{"compound": "MnP-type NiGe", "system": "(010) surface plane, 6.8 Å slab", "method": "PBE", "work function [eV]": 4.62}
{"compound": "rutile VO₂", "space_group": "P4₂/mnm, No. 136", "system": "(001) surface plane, 6.8 Å slab", "method": "LDA", "work function [eV]": 4.74, "lab value": "VO2 (P21/c): work function 4.81 eV"}
{"compound": "rhodium silicide (Rh₃Si₂)", "space_group": "P3̄m1, No. 164", "system": "(0001) surface plane, 15.1 Å slab", "method": "revPBE", "work function [eV]": 4.34}
{"compound": "hexagonal WN", "space_group": "P6̄m2, No. 187", "system": "(112̄0) surface plane, 5.7 Å slab", "method": "PBE", "remark": "doubtful", "work function [eV]": 4.23, "lab value": "WN (phase not stated): work function 5 eV (capacitor top electrode material)"}